[r²SCAN+rVV10] cubic ScN(100) deposited on cubic SrSe(100): separation work = 0.504 J/m², smallest cross-interface atomic separation = 3.02 Å, dipole-induced potential shift at the interface = -0.207 eV
[r²SCAN+rVV10] La(001) on β-YF3-structured YF₃(111) (remark: this method failed a lab check: a work of adhesion's change between two substrates): ideal work of separation (W_sep) = 0.940 J/m², interfacial work of adhesion (bounded above by 2γ of the metal) = 0.940 J/m², θc = 83.2 degrees
[r²SCAN+rVV10] cubic CuAu₃(100) deposited on cubic MgO(100) (remark: this method failed a lab check: work of separation): separation work = 0.863 J/m²
[r²SCAN+rVV10] rhombohedral RbNdO₂(101̄4) deposited on tetragonal BaTiO₃(110): separation work = 0.639 J/m², smallest cross-interface atomic separation = 2.39 Å, dipole-induced potential shift at the interface = -1.21 eV
[r²SCAN+rVV10] Pnma YScO3(110) on C2/c SnNb2O6(100): separation work = 1.11 J/m², smallest cross-interface atomic separation = 2.16 Å, dipole-induced potential shift at the interface = -1.04 eV
[r²SCAN+rVV10] rhombohedral Ti₅Al₂C₃(0001) deposited on rhombohedral Sb₂Te₃(0001) (remark: this method failed a lab check: work of separation): separation work = 2.03 J/m²
[r²SCAN+rVV10] trigonal Si₃N₄(101̄0) deposited on cubic Ge(110): separation work = 1.82 J/m², smallest cross-interface atomic separation = 1.88 Å, dipole-induced potential shift at the interface = -0.109 eV
[r²SCAN+rVV10] cubic RuAl(100) deposited on cubic GaP(110) (remark: this method failed a lab check: work of separation): separation work = 4.29 J/m²
[r²SCAN+rVV10] tetragonal TiAlN₂(001) [rock salt (100)] deposited on orthorhombic Ga(111): separation work = 1.65 J/m², smallest cross-interface atomic separation = 2.23 Å, contact potential difference = -2.60 eV
[r²SCAN+rVV10] I4/mmm Pt2Si(100) on I-42m Zr3GeO8(103) (remark: this method failed a lab check: work of separation): separation work = 1.74 J/m²
[r²SCAN+rVV10] I4/mmm Y2BiO2(001) on Fm-3m CoSi2(111), fit 2: separation work = 2.82 J/m², smallest cross-interface atomic separation = 2.80 Å, contact potential difference = -1.18 eV
[r²SCAN+rVV10] I4/mmm TiH2(101) on Fm-3m TaN(100): separation work = 1.88 J/m², smallest cross-interface atomic separation = 1.96 Å, contact potential difference = 1.17 eV
[r²SCAN+rVV10] cubic Al(100) deposited on tetragonal CaHBr(001) (remark: this method failed a lab check: work of separation): separation work = 0.218 J/m²
[r²SCAN+rVV10] monoclinic Ta₆S(001) deposited on cubic CoSi(110): separation work = 4.55 J/m², smallest cross-interface atomic separation = 2.32 Å, contact potential difference = -1.40 eV
[r²SCAN+rVV10] orthorhombic NdScO₃(001) deposited on cubic RbAu(110): separation work = 0.884 J/m², smallest cross-interface atomic separation = 2.82 Å, dipole-induced potential shift at the interface = 1.20 eV
[r²SCAN+rVV10] Ag(111) on Al-terminated 211 MAX-structured Ta₂AlC(0001): ideal work of separation (W_sep) = 2.70 J/m², interfacial work of adhesion (bounded above by 2γ of the metal) = 2.48 J/m², θc = 0 degrees, equilibrium interface separation deq = 2.22 Å
[r²SCAN+rVV10] trigonal TiS₂(0001) deposited on tetragonal TlInSe₂(110): separation work = 0.310 J/m², smallest cross-interface atomic separation = 3.30 Å, dipole-induced potential shift at the interface = 1.33 eV
[r²SCAN+rVV10] orthorhombic Sr₂Ge(001) deposited on tetragonal Cu₂HgGeS₄(110): separation work = 1.72 J/m², smallest cross-interface atomic separation = 2.40 Å, dipole-induced potential shift at the interface = -3.06 eV
[r²SCAN+rVV10] cubic CuBr(110) deposited on hexagonal MoS₂(0001): separation work = 0.117 J/m², smallest cross-interface atomic separation = 2.16 Å, dipole-induced potential shift at the interface = 0.338 eV
[r²SCAN+rVV10] tetragonal LaSF(001) deposited on orthorhombic Ca₂Si(001): separation work = 0.878 J/m², smallest cross-interface atomic separation = 2.70 Å, dipole-induced potential shift at the interface = 1.61 eV
[r²SCAN+rVV10] tetragonal Sn(110) deposited on tetragonal Hf₂Ge(211), lattice match 3: separation work = 2.30 J/m², smallest cross-interface atomic separation = 2.78 Å, contact potential difference = 0.292 eV
[r²SCAN+rVV10] cubic TiN(100) deposited on monoclinic Cu₂SiSe₃(010) (remark: this method failed a lab check: work of separation): separation work = 0.879 J/m²
[r²SCAN+rVV10] tetragonal InGaP₂(100) [zincblende (110)] deposited on rhombohedral KNdS₂(101̄4): separation work = 0.685 J/m², smallest cross-interface atomic separation = 2.67 Å, dipole-induced potential shift at the interface = 1.52 eV
[r²SCAN+rVV10] tetragonal In(101) deposited on cubic Fe(110): separation work = 2.51 J/m², smallest cross-interface atomic separation = 2.59 Å, contact potential difference = -0.987 eV